Computed values

2×1-reconstructed Si(001) with all other surface sites terminated by Cl, reaction SiH3CH3(g) → SiH3* + CH3* (dissociative adsorption) at the two atoms of one dimer (bare Si and bare Si), simulation cell of area 2.36 nm² by r2SCAN+rVV10 -> length of the new Si-Si bond in the product 2.35 Å, product bond length r(C–Si) for the newly formed bond 1.88 Å
hydroxylated wz-ZnO(0001) (5.6 μ-OH nm⁻²), C atom (in C2H6In; bonded to 3 H and In; one of 2 alike) of the adsorbed product of the step O-H* + InMe3 → O-InMe2* + CH4, θ = 0.92 nm⁻² by r2SCAN ΔSCF on r2SCAN+rVV10 geometries (remark: not checked against measurements; the slab has an unscreened polarization field; the product may have lower forms) -> C 1s binding energy shift with respect to C bound to 3 H and one In in gaseous trimethylindium -2.26 eV, initial-state part of the C 1s shift (relative to C bonded to 3 H and In in gaseous InMe3) -1.20 eV, final-state (screening) part of the C 1s shift (relative to C bonded to 3 H and In in gaseous InMe3) -1.06 eV
D022 TaGa₃, crystal structure from r2SCAN by r²SCAN -> ⟨vF⟩ 5.36 ×10⁵ m/s
2×1-reconstructed Ge(001), otherwise Cl-terminated, reaction Si2H6(g) → SiH3* + SiH3* (dissociative adsorption) at the two atoms of one dimer (bare Ge and bare Ge), surface supercell of 2.56 nm² by r2SCAN+rVV10 -> d(Si–Ge) in the product (shorter of the two new bonds) 2.39 Å, newly formed Si-Ge bond length in the product (longer of two) 2.39 Å
InGaZnO₄ in P2/m, Al_{Ga}–Oᵢ, Ga and Zn ordered in rows, charge +1, C1 but nearly Cs symmetry, atom: the defect's Al, with 5 O as neighbours by r²SCAN (remark: a nearby empty level may soften the modes too much) -> on-site force constant along the stiffest axis (all other atoms fixed) 24.5 eV/Å², middle eigenvalue of the on-site force-constant matrix with all other atoms held fixed 23.9 eV/Å², smallest eigenvalue of the on-site force-constant matrix with all other atoms held fixed 20.4 eV/Å²
amorphous Al2O3 with 7.2 OH per nm², reaction O-H* + HfCl4 → O-HfCl3* + HCl at a full inhibitor layer of acetylacetone (enol) (bound by Hacac + OH* → C5H7O2* + H2O; 3.6 per nm²), 1.11 nm² cell by rev-vdW-DF2//r2SCAN+rVV10 (remark: not checked against measurements; one patch of a glass that a learned potential made; the slab has a lower form) -> ETS relative to the separated reactants 0.92 eV, Ea from the adsorbed state 2.34 eV, change in transition-state energy due to the inhibitor (inhibited − uninhibited, most favorable site on each) 2.25 eV, adsorbed-product state energy with respect to the isolated reactants 0.73 eV, energy of the separated products relative to the separated reactants 0.52 eV
bare GaN(10-10), surface Ga atom (bonded to 3 N, and to N of the adsorbate; level with the adsorbate-free surface's top heavy atom; Ga-N 1.92 to 1.95 Å, Ga-adsorbate N 2.02 Å; one of 2 alike) beside the adsorbed product of the step Hf(NMe2)4 → Hf(NMe2)3* + NMe2*, coverage 1.01 per nm² by r2SCAN ΔSCF on r2SCAN+rVV10 geometries (remark: its lab check passed, but had no case like this; its calibration, in a metal, may not carry over; the product may have lower forms) -> Ga 2p3/2 binding energy (referenced to the vacuum level of the adsorbate-free surface, calibrated to one measured line) 1122.08 eV
acid hydrolysis of the Si–C bond in the low-k organosilicate cluster model SiF₃-CH₃ by aqueous H₃O⁺, no further explicit waters, etchant at 1 mol/L, direct path with no adduct by DLPNO-CCSD(T)/CBS//B3LYP-D4 plus ωB97M-V/SMD solvation (remark: this method missed its lab check; the change with temperature is unreliable; with so few waters the separated reactants lie too high, so the etchant seems too reactive) -> log10 of the reaction rate per bond in 1/s from the Eyring equation at 80 °C with 1 M etchant -17.7, log10 of the reaction rate per bond in 1/s from the Eyring equation at 160 °C with 1 M etchant -13.1
Ir in Fm3̄m, shear plane (111), shear direction [112̄], remaining stresses zero by RPBE (remark: past the first instability in r2SCAN) -> true stress in shear at 12.2% strain 17.2 GPa, true stress in shear at 14% strain 17.8 GPa, true stress in shear at 15% strain 17.8 GPa, true stress in shear at 17.5% strain 17.3 GPa
beta-Ga₂O₃, N_{O}, 3-fold Ga-coordinated O site, mean distance 1.87 Å, total magnetic moment 1 μB for q = +2 and 0 μB for q = +1, metastable configuration for q = +2 by HSE06 + one-dimensional multiphonon theory (remark: one charge would lose its carrier to a band; the host also self-traps holes; from an extrapolated curve; the repulsion is overstated; such values missed their lab check badly, and real capture can be far faster) -> direct multiphonon-emission cross section for valence-band hole capture at 300 K, q = +1 1.2e-24 cm², direct multiphonon-emission cross section for valence-band hole capture at 450 K, q = +1 2.3e-22 cm², hole trapping coefficient at 300 K via direct multiphonon emission, trap charge state +1 prior to capture 7.2e-18 cm³/s
an interstitial N2 molecule in amorphous In-Ga oxide (In:Ga = 1:5), charge 0, as an N2 molecule, with N bonded to no metal, and N bonded to no metal by r²SCAN (remark: a learned potential made the glass) -> length of the N-N bond 1.093 Å, highest harmonic wavenumber of the defect with the host atoms frozen 2401 cm⁻¹, avg. Bader charge per atom of that N -0.04 e
gas-phase dissociative electron attachment e⁻ + GeHEt3 → GeEt3 + H⁻ by B2GP-PLYP-D3(BJ)//ωB97X-D3(BJ) (remark: not checked against measurements) -> thermodynamic threshold (T = 0 K) 3.04 eV
alpha-quartz SiO2 in P3221, C on O's site, charge 0, spin 1, about C1 symmetry, nucleus: O with 2 Si at 1.61 to 1.62 Å, 2.78 Å from the atom with the most spin by HSE06 -> ¹⁷O A-tensor eigenvalue of smallest magnitude -4.81 MHz, intermediate-magnitude principal value of the ¹⁷O hyperfine tensor -5.62 MHz, ¹⁷O A-tensor eigenvalue of largest magnitude -13.4 MHz, core-polarization contribution to the ¹⁷O isotropic hyperfine coupling constant 2.27 MHz
monoclinic HfO2 in P21/c, interstitial H, net spin 0 μB at charge +1 and 1 μB at charge 0, in a metastable form at charge 0 by DD-r2SCAN (remark: one charge is never the lowest (negative U)) -> ΔQ (+1/0) 2.47 amu^½ Å, largest atomic displacement between the +1 and 0 charge states 0.20 Å
initial intermediate in aqueous-phase Ge–O bond breaking by H₂SO₄ in the Ge(OH)₃–OGe(OH)₃ cluster model of GeO₂, 3 further explicit waters, etchant at 1 mol/L, its parts already together, associative path; at this point: adduct by B3LYP-D4/C-PCM -> Ge–O(leaving group) distance 1.775 Å
SiF2 adsorbed on Si/Ti-terminated C54-TiSi2(131) (axes a < b < c) by detailed balance with unit sticking on r2SCAN+rVV10//rev-vdW-DF2 (remark: the same calculation in rev-vdW-DF2 missed its lab check on binding energies) -> log10(k_des/s⁻¹) at 200 °C -13.8, log10(k_des/s⁻¹) at 300 °C -8.4, log10(k_des/s⁻¹) at 400 °C -4.7
amorphous indium gallium zinc oxide with an atomic ratio of In:Ga:Zn = 2:1:2, Ga atom (neighbours O at 1.89, 1.95, 1.96 and 2.00 Å; H at 1.69 Å; nearest metal In at 2.96 Å; 1.69 Å from the defect) at an O vacancy holding two H (charge 0; as two H on metals; the missing O was bonded to 2 In, 1 Ga and 1 Zn; nearest metals Zn at 1.9 Å, In at 2.2 Å, Ga at 2.3 Å, In at 2.6 Å and Zn at 3.1 Å) by LAK on r2SCAN geometries (remark: such values missed their lab check; a learned potential made the glass; includes a lasting rearrangement of the glass) -> ⁷¹Ga quadrupolar coupling constant C_Q 21.1 MHz, electric-field-gradient (EFG) asymmetry η 0.12
the reaction SiHCl* → SiCl* + H* on Co(0001) by harmonic transition-state theory on optB88-vdW//rev-vdW-DF2 (remark: the same calculation in rev-vdW-DF2 missed its lab check on barriers; the path may rise further; only an estimate, as no saddle converged; further bonds break past the saddle) -> log10 of the forward rate coefficient in s⁻¹ at 200 °C 9.1, log10 of the forward rate coefficient in s⁻¹ at 300 °C 9.8, log10 of the forward rate coefficient in s⁻¹ at 400 °C 10.3, log10(k_rev/s⁻¹) at 300 °C, per site at unit coverages 5.1
Nd-doped tetragonal (P42/nmc) HfO₂ with Nd on 6.25% of cation sites and compensating vacancies on 1.56% of O sites, coherent with the (111) plane of the polar phase at +2% biaxial strain, in its own most stable orientation, one SQS supercell (Hf₃₀Nd₂O₆₃) by LDA (remark: the same calculation in r2SCAN+rVV10 missed its lab check; the tetragonal cell is distorted, and is tetragonal only on average) -> mean static k value at fixed strain 29.4, zero-frequency out-of-plane permittivity, strain-clamped, with the fourfold axis roughly 55° from the film normal 23.8, lowest principal static κ at fixed strain 22.3, middle eigenvalue of the static dielectric tensor at fixed strain 28.5, highest principal component of the static clamped-strain permittivity 37.6
an O vacancy near the interface of amorphous SiO2 on amorphous InGaZnO4 (model 2), 0.5 Å into the amorphous SiO2 from interface 2, at a site bonded to 1 Si + 2 Zn by r²SCAN (remark: one site in one model; includes a wider rearrangement of the stack; not converged with the cell's size; the same calculation in HSE06 missed its lab check) -> effective Hubbard correlation energy U of the defect at charge +1 -0.95 eV
clean Ta(110), O atom (in C2H3O; bonded to C, and to 3 Ta of the surface) of reacted acetic acid (split into C2H3O (on Ta) and OH (on Ta)), θ = 0.81 nm⁻² by r2SCAN ΔSCF on r2SCAN+rVV10 geometries (remark: not checked against measurements; other products may be lower) -> chemical shift of the oxygen 1s binding energy relative to oxygen bonded to carbon in AcOH vapour, corrected by adding the work function of the adsorbate-free surface -1.25 eV, initial-state term of ΔEB(O 1s) relative to O attached to C in AcOH gas, after adding the work function Φ of the adsorbate-free surface 2.92 eV, final-state relaxation contribution to the O 1s chemical shift from oxygen bonded to carbon in the free AcOH molecule, vacuum-referenced by adding the adsorbate-free surface's work function -4.17 eV
(100) face of β-ZrF₄, reaction Zr* + 4 F* + 3 HCl(g) → Zr vacancy + ZrFCl3(g) + 3 HF(g) at a top Zr atom (originally bonded to 6 F), cell area 1.54 nm² by HSE06-D3(BJ)//r2SCAN+rVV10 (remark: r2SCAN+rVV10 missed its lab check on which materials etch) -> energy of the overall reaction per atom removed 3.53 eV
wurtzite AlN co-doped with Ca (12.5% of cation sites) and Zr (12.5% of cation sites), fully relaxed Al₃₆Ca₆Zr₆N₄₈ supercell, one special quasi-random structure by PBEsol (remark: the same calculation in r2SCAN+rVV10 missed its lab check) -> kt^2 15.1 %
gas-phase reaction Zr(tBu)(NMe2)3 → ZrH(NMe2)3 + Me2C=CH2 by CCSD(T)//PBE0-D3(BJ) (remark: not checked against measurements) -> heat of reaction at 298 K (ΔH, negative if exothermic) 89.4 kJ mol⁻¹
anatase polymorph of TiO₂ with 1 O-site vacancy and substitution of 2 Ti by Er per 12 formula units, lowest-energy configuration found, zero stress, space group P1, axes of the ideal anatase cell with a ≤ b by PBEsol on r2SCAN+rVV10 geometries (remark: not checked against measurements) -> mean Born dynamical charge of oxygen in the a direction -3.00 e, average O Born charge Z* parallel to b -2.65 e, mean Born effective charge Z*cc of O -2.67 e
oxygen vacancy (V_O) close to the interface between amorphous Al₂O₃ and amorphous InGaZn₄O₇, interface 2, depth 3.9 Å into a-Al₂O₃, first shell of 4 Al, Fermi energy at the a-InGaZn₄O₇ VBM, molecular O₂ as reference by r²SCAN (remark: one site in one model; a nearby site is lower; a lower state of another sort isn't counted; a lower structure may be missing; not checked against measurements) -> defect formation energy in charge state +2 0.66 eV
reaction MoHCp(CO)3* → MoCp(CO)3* + H* on Mo(110) by optB88-vdW//rev-vdW-DF2 (remark: this method puts whole depositions too far uphill) -> ΔEr (each adsorbed species calculated separately) -1.07 eV
transformation of H₂O plus SiF(OH)(SiH₃)₂ into SiF(OH)₂(SiH₃) plus SiH₄ under aqueous conditions, undissociated species, c = 1 mol/L, pure H2O as implicit solvent only by ωB97M-V/C-PCM//B3LYP-D4 (remark: checked against only a few measurements) -> ΔG_rxn at 25 °C -134.3 kJ mol⁻¹
the Σ49 (9-14)[11-2] symmetric tilt grain boundary in bcc Nb by LAK + Landauer transport (remark: the same calculation in r2SCAN missed its lab check; a lower structure may exist) -> resistance-area product 0.825 fΩ m², average reflection probability R 60.8 %, Landauer conductance divided by cross-sectional area 0.7370 ×10¹⁵ S/m²
the reaction Al(CH3)3* → Al(CH3)2* + CH3* on Al/Ni-terminated NiAl(110) precovered with 12.8 Al per nm², 0.94 nm² cell by rev-vdW-DF2 (remark: this method missed its lab check on clean surfaces' barriers; no saddle, as the path falls straight to the products; a reactant or product has no intact minimum) -> energy of the highest point on the proposed path relative to the gas-phase reactant -1.03 eV
acac adsorbed on Ni/Si-terminated NiSi(010) (axes b < a < c), acac: acetylacetonate by rev-vdW-DF2 -> net adsorbate charge (Bader partitioning of the electron density) -2.19 e, ΔΦ (after minus before adsorption) at one adsorbate per 1.16 nm² -0.50 eV, wavenumber of the stiffest harmonic adsorbate mode 3033 cm⁻¹
gas-phase dissociation RhCp(C2Me2) → RhCp + MeC≡CMe, C2Me2: 2-butyne by r2SCAN-D4//ωB97X-D3(BJ) (remark: not checked against measurements) -> energy required to break the bond at T = 0 K 2.89 eV